DFT results

compound, symmetry, case, method, remark, substitutional energy [eV]
Y2C2Se, P-1, "boron on the carbon site (site 2 of 2), 1 in 12", MACE-MPA-0 (machine-learned potential), -, 0.5
La4PtSeS2, P2/m, "I substituting for Se, 1 in 4", r2SCAN+SOC, doubtful: it includes the strain energy of another functional's geometry, 2.0
germanium disulphide, I-42d, "gold on the germanium site, 1 in 10", r²SCAN, -, 3.3
PbMn2O6, P-31m, "vanadium on the manganese site, 1 in 6", r²SCAN, not the ground state, -2.2
Mg2Ge2PAs3, C2, "Si substituting for Ge, 1 in 8", r2SCAN+D3(BJ)-ATM+SOC, doubtful: it includes the strain energy of another functional's geometry, -0.3
HfVS4, P-3m1, "lutetium on the hafnium site, 1 in 6", PET-OMat-S (machine-learned potential), doubtful: it includes the strain energy of another functional's geometry, 0.8
PdBi2MnO6, R3, "chromium on the manganese site, 1 in 4", MS-B86bl, not the ground state; doubtful: it includes the strain energy of another functional's geometry, -0.6
CuAu-ordered CuInS2, P-4m2, "Au substituting for In, 1 in 8", r²SCAN, -, 2.3
MoRh3Al2, P4/mmm, "iron on the rhodium site (13-fold site), 1 in 12", r2SCAN+rVV10, -, 1.3
caesium tetrachloroaluminate, Pnma, "sulfur on the chlorine site (site 1 of 3), 1 in 32", PET-OMat-S (machine-learned potential), -, 2.9
BaCuSi2P3, P21/m, "aluminum on the silicon site, 1 in 8", PET-OMAD-S (machine-learned potential), -, 0.0
molybdenum mononitride, P63/mmc, "strontium on the molybdenum site (site 1 of 2), 1 in 16", HSE06, -, 2.0
B1 aluminium nitride, -, "arsenic on the aluminum site, 1 in 27", PBEsol, -, 6.2
HfTe, P4/nmm, "bismuth on the hafnium site, 1 in 16", rVV10, -, 1.6
beta-mercury(II) sulfide, -, "gallium on the mercury site, 1 in 27", r²SCAN, -, -1.1
Nb2Fe, I4/mcm, "Co substituting for Fe, 1 in 8", LDA, doubtful: it includes the strain energy of another functional's geometry, -0.2
fergusonite YNbO4, C2/c, "Lu substituting for Y, 1 in 4", r²SCAN, -, 0.3
Hf2TaS4Te2, P3m1, "Sb substituting for Te (next to 3 Ta), 1 in 8", r2SCAN+D3(BJ), doubtful, 0.8
hafnium diboride, P-3m1, "sulfur on the boron site, 1 in 36", r²SCAN, -, 5.3
AlNbCN, P3m1, "molybdenum on the niobium site (next to 1 C and 4 N), 1 in 12", LDA, doubtful: it includes the strain energy of another functional's geometry, 1.2
AsSBr, P21/m, "germanium on the arsenic site, 1 in 8", mBEEF, doubtful: it includes the strain energy of another functional's geometry, 0.2
tantalum tetratelluride, C2/c, "cobalt on the tantalum site, 1 in 6", TM, doubtful: it includes the strain energy of another functional's geometry, 2.1
Li2B2S5, Cmcm, "germanium on the boron site, 1 in 8", PBEsol, -, 1.6
M'-gadolinium orthotantalate, -, "niobium on the tantalum site, 1 in 4", PBEsol, -, 0.6
MgTi2C, R3m, "nitrogen on the carbon site, 1 in 7", BEEF-vdW, doubtful: it includes the strain energy of another functional's geometry, -1.7
Ca2Ga2O5, Ima2, "Se substituting for O (6-fold site), 1 in 20", HSE06, -, 4.7
Ti2MoNi9, P4/mmm, "iron on the nickel site (site 3 of 4), 1 in 36", r2SCAN+rVV10, -, 0.3
Ba2WO3F4, Cc, "As substituting for O (site 3 of 3), 1 in 12", HSE06, -, 7.0
polar orthorhombic zirconium(IV) oxide, -, "barium on the zirconium site, 1 in 16", r²SCAN, doubtful: two programs disagree under PBEsol, 7.8
Ca6As3O2, Fmmm, "P substituting for As (8-fold site), 1 in 9", LDA, doubtful: it includes the strain energy of another functional's geometry, 0.1
OsOCl2, Immm, "nitrogen on the oxygen site, 1 in 9", r2SCAN+D3(BJ), doubtful, 1.8
Fe3Te4, R-3, "phosphorus on the tellurium site (3-fold site), 1 in 16", PBEsol, -, 0.2